As measured, Fe2B (I4/mcm) has a saturation moment per atom of 1.27 μB (extrapolated to 0 K). tetragonal Fe2B (I4/mcm, no. 140) was studied in HSE06, where its net moment equals 1.81 μB per atom. Within r2SCAN, Lu2S2Te (Immm, no. 71) is found to have a volume of 28.3 Å³ per atom. Within BLYP, Au2AgZn (P4/mmm, no. 123) (at 3 GPa) is found to have a calculated band gap of 0.00 eV. InGa2Al3As6 (P3m1, no. 156) (on the lattice of InGa2Al3P6) was studied in r2SCAN, where its calculated band gap equals 1.19 eV. ScZnAlO4 (R3m, no. 160) was studied in rVV10 (remark: doubtful: it includes the strain energy of another functional's geometry), where its energy of formation equals -2.94 eV per atom. NiSnO3 (R3c, no. 161) was studied in HSE06 (remark: not the ground state), where its volume equals 11.0 Å³ per atom. Ga5P3AsSb (R3m, no. 160) was studied in PBEsol, where its lowest optical phonon at the zone centre (negative if imaginary) equals 39.21 cm⁻¹, its mean lattice thermal conductivity at 300 K equals 18.18 W/(m K), its lattice thermal conductivity across the c axis at 300 K equals 22.21 W/(m K) and its mean lattice thermal conductivity at 300 K with a single isotope of each element equals 18.65 W/(m K). Mg5ZnS2Te4 (P3m1, no. 156) was studied in PBEsol, where its lowest optical phonon at the zone centre (negative if imaginary) equals 21.97 cm⁻¹.